Simulation summary

Crystal & System & Functional & Remark & Base-10 logarithm of the forward reaction rate constant in s⁻¹ at 200 °C & Base-10 logarithm of the forward reaction rate constant in s⁻¹ at 300 °C & Base-10 logarithm of the forward reaction rate constant in s⁻¹ at 400 °C \\
\hline
conversion of surface-bound CH$_{3}$CH(CH$_{3}$)OH to surface-bound CH$_{3}$CH(CH$_{3}$)O and one H adatom on Rh(111) with acac preadsorbed at an areal density of 1.9 nm⁻² & 1.57 nm² cell, acac: acetylacetonate & harmonic transition-state theory on r²SCAN+rVV10//rev-vdW-DF2 & the same calculation in rev-vdW-DF2 missed its lab check on clean surfaces' barriers; the barrier may be too high, as the path starts above the reactants' lowest state; the slab's lower magnetic state isn't used; may be too fast, as any rise to the separated fragments isn't counted & 2.6 & 4.4 & 5.7 \\
the reaction Ir(acac)(CO)2* → Ir(CH3C(O)CC(CH3)O)(CO)2* + H* on Ir(211) precovered with 7.7 NH per nm² & 1.82 nm² cell, acac: acetylacetonate & harmonic transition-state theory on rev-vdW-DF2 & this method missed its lab check on clean surfaces' barriers; it may split as it lands; the barrier may be far too high, as the path may not begin at the reactant's lowest pose; may be too fast, as any rise to the separated fragments isn't counted & 7.6 & 8.8 & 9.6 \\